Simulation summary

compound; space group; system; method; QTAIM charge of the W atom with the defect in the -3 charge state [e]
HfZrO4; Cmmm; W on Zr's site; r2SCAN; 1.69